Compound  Symmetry  Functional  Formation enthalpy [eV atom⁻¹]
Ba2ThMg2Bi4  C2/m  r2SCAN+rVV10  -0.89
ZrTaCr  Imma  r2SCAN  0.08